{"compound": "MgNbVO₂F₈", "space_group": "No. 8", "method": "r²SCAN+D3(BJ)", "average volume per atom [Å^3/atom]": 15}
{"compound": "YTiAl₄", "space_group": "No. 216", "method": "DFT-r2SCAN", "ρ [g/cm3]": 3.752, "average nearest-neighbor distance [Å]": 2.823, "unit-cell edge length a [Å]": 7.567, "mean Ti-site bond distance (CN = 16) [Å]": 3.171}
{"compound": "Ti₄NbCo", "space_group": "No. 123", "system": "+6.75% shear strain between [001] and [100]", "method": "DFT-r2SCAN", "remark": "doubtful: two programs disagree under PBEsol", "maximum local spin moment [μ_B]": 1.183}
{"compound": "Zr₃SSe₃Te₂", "space_group": "No. 156", "method": "rVV10", "bulk modulus [GPa]": 33}
{"compound": "TaV₃", "space_group": "No. 225", "method": "r²SCAN+SOC", "formation enthalpy [eV per atom]": 0.0}
{"compound": "sodium azide (NaN₃)", "space_group": "No. 140", "method": "DFT-PBEsol", "electron effective mass m* [m_0]": 0.98}
{"compound": "ordered Hg₀.₂₅Cd₀.₇₅S₀.₅Se₀.₅", "space_group": "No. 25", "system": "on the lattice of HgMg3S2Se2", "method": "evGW@r²SCAN", "theoretical band gap [eV]": 1.4}
{"compound": "rhombohedral perovskite cesium germanium trichloride", "method": "DFT-HSE06", "theoretical band gap [eV]": 3.1}